Computed values

1. Pb$_{2}$GaNbO$_{6}$ (Amm2): GGA-PBEsol volume 12.7 Å³ per atom
2. Co$_{3}$NiSi$_{4}$ (R3): r2SCAN meta-GGA (remark: doubtful: it includes the strain energy of another functional's geometry) energy of formation -0.49 eV per atom